DFT results

We ran r2SCAN+D3(BJ)-ATM on Mg3ZnSn2O8 in R-3m and found that its mean atomic volume is 11.2 A^3/atom. When Cu3Al in Pmmn is calculated with SevenNet-0 (machine-learned potential), the mean atomic volume is 12.4 A^3/atom. When ordered CdTe0.25Se0.75 in P-43m is calculated with SevenNet-l3i5 (machine-learned potential), the mean atomic volume is 31.4 A^3/atom. We ran Stillinger-Weber (force field) on CdHgZnSe3 in P3m1 and found that its mean atomic volume is 26.0 A^3/atom.